Simulation summary

acetylacetone (enol) adsorbed on Si(111), with one H on each top Si atom (coverage 0.87 per nm², intact) was studied in r2SCAN+rVV10 (remark: at best metastable, as a reacted form is lower in r2SCAN+rVV10), where its substrate deformation energy E_def,sub equals 0.01 eV, its adsorbate preparation energy equals 0.00 eV, its adsorbate-surface interaction energy E_int at the adsorbed geometry equals -0.35 eV and its change in nonlocal dispersion energy on adsorption equals -0.27 eV. Within r2SCAN+rVV10, BCl3 on an otherwise clean Cu(100) surface (coverage 0.99 per nm², intact) is found to have a substrate deformation energy E_def,sub of 0.08 eV, an adsorbate preparation energy of 1.75 eV, an adsorbate-surface interaction energy E_int at the adsorbed geometry of -2.87 eV, a change in nonlocal dispersion energy on adsorption of -0.47 eV, a ΔE_ZPE on adsorption of -0.02 eV and a maximum adsorbate vibrational wavenumber (harmonic approximation) of 669 cm^-1. MgCp2 adsorbed on α-cristobalite SiO2(101) with 2.4 OSiMe3 and 2.4 OH per nm² (coverage 0.61 per nm², intact) was studied in r2SCAN+rVV10 (remark: one of several forms of this termination), where its substrate deformation energy E_def,sub equals 0.01 eV, its adsorbate preparation energy equals 0.00 eV, its adsorbate-surface interaction energy E_int at the adsorbed geometry equals -0.47 eV and its change in nonlocal dispersion energy on adsorption equals -0.34 eV. SiH3(NMe2) adsorbed on bare Mo(110) (coverage 0.89 per nm², intact) was studied in r2SCAN+rVV10 (remark: at best metastable, as a reacted form is lower in r2SCAN+rVV10), where its substrate deformation energy E_def,sub equals 0.19 eV, its adsorbate preparation energy equals 2.15 eV, its adsorbate-surface interaction energy E_int at the adsorbed geometry equals -5.68 eV and its change in nonlocal dispersion energy on adsorption equals -0.56 eV. SiH2I2 adsorbed on bare monoclinic ZrO2(-111) (coverage 0.75 per nm², intact) was studied in r2SCAN+rVV10 (remark: partly dissociated, with a bond stretched by over 18%; at best metastable, as a reacted form is lower in r2SCAN+rVV10), where its substrate deformation energy E_def,sub equals 1.75 eV, its adsorbate preparation energy equals 2.79 eV, its adsorbate-surface interaction energy E_int at the adsorbed geometry equals -6.49 eV, its change in nonlocal dispersion energy on adsorption equals -0.57 eV, its ΔE_ZPE on adsorption equals 0.05 eV and its maximum adsorbate vibrational wavenumber (harmonic approximation) equals 2310 cm^-1. Within r2SCAN+rVV10, MeOH adsorbed on fluorinated rutile TiO2(110), with 5.2 terminal F and 5.2 bridging F per nm² (coverage 0.87 per nm², intact) (remark: the surface is metastable, as it has a lower form) is found to have a substrate deformation energy E_def,sub of 0.96 eV, an adsorbate preparation energy of 0.04 eV, an adsorbate-surface interaction energy E_int at the adsorbed geometry of -1.60 eV, a change in nonlocal dispersion energy on adsorption of -0.23 eV, a ΔE_ZPE on adsorption of 0.09 eV and a maximum adsorbate vibrational wavenumber (harmonic approximation) of 3449 cm^-1. Within r2SCAN+rVV10, SiF2 adsorbed on a free monolayer of MoS2 (coverage 0.72 per nm², intact) is found to have a substrate deformation energy E_def,sub of 0.00 eV, an adsorbate preparation energy of 0.00 eV, an adsorbate-surface interaction energy E_int at the adsorbed geometry of -0.36 eV, a change in nonlocal dispersion energy on adsorption of -0.18 eV, a ΔE_ZPE on adsorption of 0.02 eV and a maximum adsorbate vibrational wavenumber (harmonic approximation) of 828 cm^-1. Within r2SCAN+rVV10, InI3 on hydroxylated α-Al2O3(0001) with 15.3 bridging OH per nm² (coverage 0.73 per nm², intact) is found to have a substrate deformation energy E_def,sub of 1.40 eV, an adsorbate preparation energy of 1.32 eV, an adsorbate-surface interaction energy E_int at the adsorbed geometry of -5.19 eV, a change in nonlocal dispersion energy on adsorption of -0.62 eV, a ΔE_ZPE on adsorption of 0.02 eV and a maximum adsorbate vibrational wavenumber (harmonic approximation) of 180 cm^-1. TiCl4 on an otherwise clean Rh(111) surface (coverage 1.01 per nm², intact) was studied in r2SCAN+rVV10, where its substrate deformation energy E_def,sub equals 0.23 eV, its adsorbate preparation energy equals 3.28 eV, its adsorbate-surface interaction energy E_int at the adsorbed geometry equals -6.52 eV, its change in nonlocal dispersion energy on adsorption equals -0.84 eV, its ΔE_ZPE on adsorption equals 0.00 eV and its maximum adsorbate vibrational wavenumber (harmonic approximation) equals 346 cm^-1. Within r2SCAN+rVV10, AlMe2Cl on clean Ru(10-10) (coverage 1.09 per nm², intact) (remark: at best metastable, as a reacted form is lower in r2SCAN+rVV10) is found to have a substrate deformation energy E_def,sub of 0.21 eV, an adsorbate preparation energy of 1.99 eV, an adsorbate-surface interaction energy E_int at the adsorbed geometry of -5.28 eV and a change in nonlocal dispersion energy on adsorption of -0.62 eV. Within r2SCAN+rVV10, aniline adsorbed on bare TiN(100) (coverage 0.86 per nm², intact) is found to have a substrate deformation energy E_def,sub of 0.08 eV, an adsorbate preparation energy of 0.04 eV, an adsorbate-surface interaction energy E_int at the adsorbed geometry of -1.47 eV and a change in nonlocal dispersion energy on adsorption of -0.57 eV. Hf(NMe2)4 adsorbed on amorphous Si2N2O with 1.7 NH2, 3.4 OH and 3.4 NH per nm² (coverage 0.85 per nm², intact) was studied in r2SCAN+rVV10 (remark: one small patch, and a learned potential made the glass; the surface is metastable, as it has a lower form), where its substrate deformation energy E_def,sub equals 0.33 eV, its adsorbate preparation energy equals 0.62 eV, its adsorbate-surface interaction energy E_int at the adsorbed geometry equals -2.29 eV and its change in nonlocal dispersion energy on adsorption equals -0.80 eV. AlMe2Cl adsorbed on Ir(111), with a quarter layer of O in fcc hollows (2×2) (coverage 0.98 per nm², intact) was studied in r2SCAN+rVV10 (remark: at best metastable, as a reacted form is lower in r2SCAN+rVV10), where its substrate deformation energy E_def,sub equals 0.23 eV, its adsorbate preparation energy equals 0.72 eV, its adsorbate-surface interaction energy E_int at the adsorbed geometry equals -3.12 eV and its change in nonlocal dispersion energy on adsorption equals -0.52 eV. Within r2SCAN+rVV10, acetic acid adsorbed on hydroxylated β-Ga2O3(010), with 5.8 terminal OH and 5.8 bridging OH per nm² (coverage 0.73 per nm², intact) is found to have a substrate deformation energy E_def,sub of 0.53 eV, an adsorbate preparation energy of 0.50 eV, an adsorbate-surface interaction energy E_int at the adsorbed geometry of -2.50 eV and a change in nonlocal dispersion energy on adsorption of -0.30 eV. Within r2SCAN+rVV10, C2H6 adsorbed on bare bixbyite In2O3(111) (coverage 0.56 per nm², intact) is found to have a substrate deformation energy E_def,sub of 0.00 eV, an adsorbate preparation energy of 0.01 eV, an adsorbate-surface interaction energy E_int at the adsorbed geometry of -0.45 eV and a change in nonlocal dispersion energy on adsorption of -0.22 eV. Within r2SCAN+rVV10, Br2 adsorbed on the clean, buckled-dimer Ge(100)-p(2×2) surface (coverage 0.78 per nm², intact) (remark: the gap nearly closes, so it's sensitive to the cell and method; at best metastable, as a reacted form is lower in r2SCAN+rVV10) is found to have a substrate deformation energy E_def,sub of 0.16 eV, an adsorbate preparation energy of 0.59 eV, an adsorbate-surface interaction energy E_int at the adsorbed geometry of -1.75 eV, a change in nonlocal dispersion energy on adsorption of -0.11 eV, a ΔE_ZPE on adsorption of 0.01 eV and a maximum adsorbate vibrational wavenumber (harmonic approximation) of 226 cm^-1. InMe3 adsorbed on W(110), with half a layer of O in threefold hollows (2×1) (coverage 0.88 per nm², intact) was studied in r2SCAN+rVV10 (remark: at best metastable, as a reacted form is lower in r2SCAN+rVV10), where its substrate deformation energy E_def,sub equals 0.04 eV, its adsorbate preparation energy equals 0.07 eV, its adsorbate-surface interaction energy E_int at the adsorbed geometry equals -1.03 eV and its change in nonlocal dispersion energy on adsorption equals -0.51 eV. Within r2SCAN+rVV10, CH4(ads) on surface-fluorinated monoclinic-phase HfO2(-111) with 18.3 F per 100 Å² (coverage 0.76 per nm², intact) (remark: the surface is metastable, as it has a lower form) is found to have a substrate deformation energy E_def,sub of 0.01 eV, an adsorbate preparation energy of 0.00 eV, an adsorbate-surface interaction energy E_int at the adsorbed geometry of -0.20 eV, a change in nonlocal dispersion energy on adsorption of -0.13 eV, a ΔE_ZPE on adsorption of 0.04 eV and a maximum adsorbate vibrational wavenumber (harmonic approximation) of 3154 cm^-1. Within r2SCAN+rVV10, CF2 on the (0001) surface of θ-TaN with a full NH layer in the positions of the next N (coverage 1.12 per nm², intact) (remark: an idealized termination; at best metastable, as a reacted form is lower in r2SCAN+rVV10; a bond of the surface opens) is found to have a substrate deformation energy E_def,sub of 2.24 eV, an adsorbate preparation energy of 0.04 eV, an adsorbate-surface interaction energy E_int at the adsorbed geometry of -4.34 eV, a change in nonlocal dispersion energy on adsorption of -0.24 eV, a ΔE_ZPE on adsorption of 0.13 eV and a maximum adsorbate vibrational wavenumber (harmonic approximation) of 1701 cm^-1. Within r2SCAN+rVV10, HBr adsorbed on hydroxylated rutile SnO2(110), with 4.7 terminal OH and 4.7 bridging OH per nm² (coverage 0.78 per nm², intact) (remark: at best metastable, as a reacted form is lower in r2SCAN+rVV10) is found to have a substrate deformation energy E_def,sub of 0.04 eV, an adsorbate preparation energy of 0.01 eV, an adsorbate-surface interaction energy E_int at the adsorbed geometry of -0.36 eV, a change in nonlocal dispersion energy on adsorption of -0.14 eV, a ΔE_ZPE on adsorption of 0.04 eV and a maximum adsorbate vibrational wavenumber (harmonic approximation) of 2325 cm^-1. Within r2SCAN+rVV10, HNMe2 adsorbed on bare hexagonal La2O3(0001) (coverage 0.83 per nm², intact) is found to have a substrate deformation energy E_def,sub of 0.05 eV, an adsorbate preparation energy of 0.01 eV, an adsorbate-surface interaction energy E_int at the adsorbed geometry of -0.95 eV and a change in nonlocal dispersion energy on adsorption of -0.25 eV. Within r2SCAN+rVV10, CF4 adsorbed on bare Si0.5Ge0.5(100), with buckled dimers (p(2×2)) (coverage 0.82 per nm², intact) (remark: one random arrangement of the alloy) is found to have a substrate deformation energy E_def,sub of 0.00 eV, an adsorbate preparation energy of 0.00 eV, an adsorbate-surface interaction energy E_int at the adsorbed geometry of -0.23 eV, a change in nonlocal dispersion energy on adsorption of -0.16 eV, a ΔE_ZPE on adsorption of 0.01 eV and a maximum adsorbate vibrational wavenumber (harmonic approximation) of 1248 cm^-1. β-phase Si3N4(0001) with 6.0 NH2 and 6.0 NH per square nanometre and SiH3Cl adsorbed on it (coverage 0.67 per nm², intact) was studied in r2SCAN+rVV10, where its substrate deformation energy E_def,sub equals 0.07 eV, its adsorbate preparation energy equals 0.06 eV, its adsorbate-surface interaction energy E_int at the adsorbed geometry equals -0.60 eV, its change in nonlocal dispersion energy on adsorption equals -0.25 eV, its ΔE_ZPE on adsorption equals 0.06 eV and its maximum adsorbate vibrational wavenumber (harmonic approximation) equals 2363 cm^-1. OH/h-BN (freestanding monolayer) (coverage 0.74 per nm², intact) was studied in r2SCAN+rVV10, where its substrate deformation energy E_def,sub equals 1.24 eV, its adsorbate preparation energy equals 0.00 eV, its adsorbate-surface interaction energy E_int at the adsorbed geometry equals -1.77 eV, its change in nonlocal dispersion energy on adsorption equals -0.09 eV, its ΔE_ZPE on adsorption equals 0.15 eV and its maximum adsorbate vibrational wavenumber (harmonic approximation) equals 3768 cm^-1. ZrCl4 adsorbed on AlN(0001), with NH2 on three in four of the top Al atoms and NH3 on the rest (coverage 1.00 per nm², intact) was studied in r2SCAN+rVV10 (remark: the slab has an unscreened polarization field), where its substrate deformation energy E_def,sub equals 2.99 eV, its adsorbate preparation energy equals 3.37 eV, its adsorbate-surface interaction energy E_int at the adsorbed geometry equals -8.15 eV, its change in nonlocal dispersion energy on adsorption equals -0.57 eV, its ΔE_ZPE on adsorption equals 0.03 eV and its maximum adsorbate vibrational wavenumber (harmonic approximation) equals 311 cm^-1. Si(OEt)4 adsorbed on bare Co(0001) (coverage 0.68 per nm², intact) was studied in r2SCAN+rVV10, where its substrate deformation energy E_def,sub equals 0.17 eV, its adsorbate preparation energy equals 0.28 eV, its adsorbate-surface interaction energy E_int at the adsorbed geometry equals -2.07 eV and its change in nonlocal dispersion energy on adsorption equals -0.95 eV.